Simulation summary

Q: What does r2SCAN+rVV10//rev-vdW-DF2 give for the reaction N2H4* → 2 NH2* on Mo(110) precovered with 10.7 F per nm² (1.12 nm² cell) (remark: the same calculation in rev-vdW-DF2 missed its lab check on clean surfaces' barriers; the layer has a lower arrangement that the search missed)?
A: The Ea from the adsorbed reactant is 0.71 eV, the reverse activation barrier from the separately adsorbed products is 3.12 eV and the ΔEa,app (covered − clean), with gas-phase reference states is 0.03 eV.